Simulation summary

Ti5Si3 (No. 193), Ga incorporated on the Si sublattice (GaSi) by r²SCAN (remark: not checked against measurements) => solution energy (against bulk Ga and bulk Si) 0.82 eV
TiSi2 (No. 70), interstitial S (S(i)), lowest-energy site, S referenced to gas-phase S2 by r2SCAN+rVV10 on rescaled r2SCAN geometries (remark: not checked against measurements; the lowest interstitial has a host atom off its site, which may take a high barrier to reach) => solution energy (without zero-point energy) 1.48 eV, solution energy (with zero-point energy from r2SCAN) 1.50 eV
TiN (No. 225), Ir incorporated on the Ti sublattice (IrTi) by r²SCAN (remark: not checked against measurements) => solution energy (against bulk Ir and bulk Ti) 6.68 eV
TaSi2 (No. 180), interstitial P (P(i)), most favorable position, P surrounded by 4 Si and 4 Ta atoms, with respect to P in gaseous P2 by PBEsol on rescaled r2SCAN geometries (remark: not checked against measurements) => solution energy (without zero-point energy) 2.82 eV, solution energy (with zero-point energy from r2SCAN) 2.86 eV
TaN (No. 187), V_Ta–S complex, S coordinated by 2 N, vacancy formation energy included, S from H2S releasing H2, removed Ta referenced to elemental Ta by RPBE on rescaled r2SCAN geometries (remark: not checked against measurements) => solution energy (without zero-point energy) 6.20 eV, solution energy (with zero-point energy from r2SCAN) 6.12 eV
interstitial Mo in amorphous Ta3N5, net charge +5, Fermi energy at midgap, cell average over ground-state sites by DD-PBE0 on r2SCAN geometries (remark: not checked against measurements; a learned potential made the glass) => solution energy (against a free Mo atom) -8.43 eV
interstitial Ni in amorphous La2Si2O7, net charge +3, Fermi energy at midgap, cell average over ground-state sites by DD-PBE0 on r2SCAN geometries (remark: not checked against measurements; a learned potential made the glass; the glass settled further in some cells) => solution energy (against a free Ni atom) -0.99 eV
non-crystalline Zr2Al2O7, one N2 molecule, most favorable site in one cell, center to nearest glass atom 1.86 Å before insertion, shortest contact after insertion 2.28 Å for N–O by r2SCAN+rVV10 (remark: not checked against measurements; a learned potential made the glass; for the intact gas, which may also react with the glass) => solution energy (from the free gas, negative if bound) 2.57 eV, zero-point correction to the solution energy 0.07 eV
interstitial Co in amorphous MgAl2O4, net charge +3, Fermi energy at midgap, cell average over ground-state sites by DD-PBE0 on r2SCAN geometries (remark: not checked against measurements; a learned potential made the glass) => solution energy (against a free Co atom) -0.75 eV
Ta2C (No. 164), interstitial Au (Au(i)) by r²SCAN (remark: not checked against measurements) => solution energy (against bulk Au) 7.13 eV
Ag (No. 225), Co substitutional (CoAg) by optB86b-vdW on r2SCAN geometries (remark: not checked against measurements) => solution energy (against bulk Co) 1.49 eV
Ti2AlN (No. 194), interstitial Be (Be(i)) by RPBE on r2SCAN geometries (remark: not checked against measurements) => solution energy (against bulk Be) 1.09 eV